First-principles data

r2SCAN run on BCrSi (Cmcm), spin-unpolarized finished: shear modulus μ = 173 GPa, elastic modulus (E) = 424 GPa
r2SCAN run on Ba2BiPb5 (I4/mmm) finished: crystal density = 9.38 g/cm³, formation energy with respect to competing phases = 40 meV atom⁻¹, atomization energy per atom = 3.04 eV atom⁻¹, total DOS at the Fermi energy = 0.49 per eV per atom
PBE run on U5N4Te3 (P4/mmm) finished: formation energy = -1.16 eV atom⁻¹
r2SCAN run on Na2AgNbO2 (P-6m2) finished: net magnetic moment μ = 0.00 μB per atom